## In2Al2PAs3 (010) surface (No. 8), thickness t = 6.1 Å
LDA results
average nearest-neighbor distance: 2.436 Å
extent of the slab's atomic coordinates along the surface normal: 4.778 Å
minimum nearest-neighbour distance: 2.325 Å

## MgZnO2 (11-20) surface (No. 156), thickness t = 4.9 Å
PBEsol results
average nearest-neighbor distance: 1.905 Å
extent of the slab's atomic coordinates along the surface normal: 3.301 Å
minimum nearest-neighbour distance: 1.866 Å

## CoAgSi4 (11-20) surface (No. 166), thickness t = 7.6 Å
PBEsol results
average nearest-neighbor distance: 2.295 Å
extent of the slab's atomic coordinates along the surface normal: 5.970 Å
minimum nearest-neighbour distance: 2.208 Å

## silver (111) surface, thickness t = 9.6 Å
PBE results
average nearest-neighbor distance: 2.916 Å
extent of the slab's atomic coordinates along the surface normal: 7.139 Å
minimum nearest-neighbour distance: 2.916 Å

## Ag2CO3 (P21/m), (001) surface, 9.8 Å film
r2SCAN results
average nearest-neighbor distance: 1.573 Å
extent of the slab's atomic coordinates along the surface normal: 8.736 Å
minimum nearest-neighbour distance: 1.275 Å

## β1-NiZn (110) surface, thickness t = 7.7 Å
PBE results
average nearest-neighbor distance: 2.487 Å
extent of the slab's atomic coordinates along the surface normal: 5.949 Å
minimum nearest-neighbour distance: 2.445 Å

## Mg2Zn4S3Te3 (010) surface (No. 8), thickness t = 12.4 Å
r2SCAN results
average nearest-neighbor distance: 2.398 Å
extent of the slab's atomic coordinates along the surface normal: 11.44 Å
minimum nearest-neighbour distance: 2.244 Å

## CsCl-type iron rhodium (110) surface, thickness t = 8.5 Å
PBE results
average nearest-neighbor distance: 2.561 Å
extent of the slab's atomic coordinates along the surface normal: 6.471 Å
minimum nearest-neighbour distance: 2.516 Å